We ran linear response in r2SCAN on L12 LaPd3 in Pm-3m and found that its r2SCAN electron-phonon coupling constant λ including any spin-orbit correction is 0.13.
We ran linear response in r2SCAN on In4PdCa in Cmcm and found that its r2SCAN electron-phonon coupling constant λ including any spin-orbit correction is 0.37.
We ran linear response in r2SCAN on NbScB3 in Cmcm and found that its r2SCAN electron-phonon coupling constant λ including any spin-orbit correction is 0.32.
When Rh2Mg6Li in P4_2/mnm is calculated with linear response in r2SCAN, the r2SCAN electron-phonon coupling constant λ including any spin-orbit correction is 0.25.
When Cu4PdTb in F-43m is calculated with linear response in r2SCAN, the r2SCAN electron-phonon coupling constant λ including any spin-orbit correction is 0.37.
When Al5Ti2Sc in I4/mmm is calculated with linear response in r2SCAN, the r2SCAN electron-phonon coupling constant λ including any spin-orbit correction is 0.29.
When Cu3YCa in Cmcm is calculated with linear response in r2SCAN, the r2SCAN electron-phonon coupling constant λ including any spin-orbit correction is 0.52.
We ran linear response in r2SCAN on AgSr in Cmcm (spin-orbit: if heavy) and found that its r2SCAN electron-phonon coupling constant λ including any spin-orbit correction is 0.23.
We ran linear response in r2SCAN on RhCu4 in I4/m and found that its r2SCAN electron-phonon coupling constant λ including any spin-orbit correction is 0.11.
We ran linear response in r2SCAN on NiMg3Si3 in C2/m and found that its r2SCAN electron-phonon coupling constant λ including any spin-orbit correction is 0.42.
We ran linear response in r2SCAN on In3Ti in I4/mmm and found that its r2SCAN electron-phonon coupling constant λ including any spin-orbit correction is 0.21.
We ran linear response in r2SCAN on ZrGe in Pnma and found that its r2SCAN electron-phonon coupling constant λ including any spin-orbit correction is 0.13.
When Ga10CoLa3 in Immm (spin-orbit: if heavy) is calculated with linear response in r2SCAN, the r2SCAN electron-phonon coupling constant λ including any spin-orbit correction is 0.36.
We ran linear response in r2SCAN on ScGeSi in Cmcm and found that its r2SCAN electron-phonon coupling constant λ including any spin-orbit correction is 0.43.
When In3Se2S2 in C2/m is calculated with linear response in r2SCAN, the r2SCAN electron-phonon coupling constant λ including any spin-orbit correction is 0.67.
When LaBa4O5 in I4 is calculated with linear response in r2SCAN, the r2SCAN electron-phonon coupling constant λ including any spin-orbit correction is 0.33.
We ran linear response in r2SCAN on hexagonal Ni3N and found that its r2SCAN electron-phonon coupling constant λ including any spin-orbit correction is 0.31.
When InY3N in Pm-3m is calculated with linear response in r2SCAN, the r2SCAN electron-phonon coupling constant λ including any spin-orbit correction is 0.21.
We ran linear response in r2SCAN on Ba4O3 in R-3m and found that its r2SCAN electron-phonon coupling constant λ including any spin-orbit correction is 0.38.
When Cu3SrSi2 in C2/m is calculated with linear response in r2SCAN, the r2SCAN electron-phonon coupling constant λ including any spin-orbit correction is 0.47.
We ran linear response in r2SCAN on RhCaSr2 in Pnma (spin-orbit: if heavy) and found that its r2SCAN electron-phonon coupling constant λ including any spin-orbit correction is 0.15.
When Ga3Pd2Sm in P6/mmm is calculated with linear response in r2SCAN, the r2SCAN electron-phonon coupling constant λ including any spin-orbit correction is 0.54.